DFT results

crystal, system, theory, remark, result
aqueous cleavage of the Al-O bond of [Al(H2O)5-OH2]³⁺ by water, "water exchange in pure water, 3 additional explicit water molecules", DLPNO-CCSD(T)/CBS//B3LYP-D4 plus ωB97M-V/SMD solvation, this method missed its lab check; the change with temperature is unreliable; continuum solvation is poor at so high a charge; ωB97M-V's barriers on metals are below measured ones, lg(k/s⁻¹) per bond from Eyring theory in pure H2O at 80 °C 4.4; lg(k/s⁻¹) per bond from Eyring theory in pure H2O at 160 °C 6.0
oxidation of the Si–Ge bond in the SiGe cluster model SiH2(GeH3)-GeH3 by HO2⁻ in water, "microsolvated by 3 additional H2O, c(etchant) = 1 mol/L, oxidation in multiple steps", PBE0-D3(BJ)/SMD//B3LYP-D4, this method missed its lab check; the change with temperature is unreliable; ωB97M-V's barriers for Ge and SiGe are far above those from measured etch rates, log10 of the Eyring rate constant per bond (s⁻¹) at 80 °C and 1 M etchant 4.4